First-principles data

1. simple cubic tin: PBE+D3(BJ) electronic DOS in a window of about ±0.4 eV centered on the Fermi energy 0.555 states/eV per atom, highest Gamma-point phonon wavenumber of the calculated cell 119.8 cm-1
2. dhcp palladium: DFT (PBEsol) electronic DOS in a window of about ±0.2 eV centered on the Fermi energy 2.165 states/eV per atom, Fermi-surface average of v$_F$ 2.377 10⁵ m/s
3. SiC (P-6m2), +3.6% biaxial strain in the (0001) plane, other dimensions held: rev-vdW-DF2 frequency of the lowest Γ-point optical mode (negative values denote imaginary frequencies) 62.57 cm-1
4. lithium formate monohydrate (LiCH$_3$O$_3$): HSE06@PBE calculated E$_g$ 7.3 eV
5. Ga$_3$P$_2$As (Imm2, #44), on the lattice of In3P2As: r²SCAN+D3(BJ) (remark: doubtful: the gap is so narrow that the bands may be crossed or inverted) calculated E$_g$ (direct) 0.086 eV
6. IrCo$_4$ (I4/mmm, #139): MACE-MPA-0 (machine-learned potential) Voigt–Reuss–Hill shear modulus 118.1 GPa, Hill Young's modulus E$_H$ 301.3 GPa, C$_{11}$ 405.5 GPa, C$_{12}$ 96.42 GPa, C$_{13}$ 179.0 GPa, C$_{33}$ 299.6 GPa
7. Ga$_5$P$_3$As$_2$ (Imm2, #44): DFT (PBEsol) (remark: doubtful) total (electronic + ionic) dielectric constant 14
8. KLaSiS$_4$ (P2$_1$/m, #11), +1.2% biaxial strain in the (001) plane: DFT (PBEsol) (remark: doubtful) orientationally averaged effective hole mass (harmonic average) 0.663 m_e